Calculated properties

| Compound | System | Theory | Remark | Lower limit of log10 of the uptake rate on Cu(111) over that on HfO2 (150 °C) | Lower limit of log10 of the uptake rate on Cu(111) over that on HfO2 (250 °C) | Upper limit of log10 of the uptake rate on Cu(111) over that on HfO2 (150 °C) | Upper limit of log10 of the uptake rate on Cu(111) over that on HfO2 (250 °C) |
|---|---|---|---|---|---|---|---|
| Cu(111) (clean) vs. a-HfO2 (6.7 OH nm⁻²) | initial uptake of dichlorobis(cyclopentadienyl)hafnium after the inhibitor butanethiol (100 Pa; a layer with a one-molecule gap in each cell wherever it stays), precursor partial pressure 10 Pa | transition-state theory on rev-vdW-DF2//r2SCAN+rVV10 (no better than guessing on published processes) | this method missed its lab check on sticking probabilities; first steps on ideal surfaces, not a film's selectivity; one patch of a glass that a learned potential made; the limits are for a further step that takes 1 s or no time; this approach missed its lab check on selectivity; uptake on Cu(111) is rough; uptake on HfO2 is rough | -30.2 | -27.2 | -27.6 | -22.8 |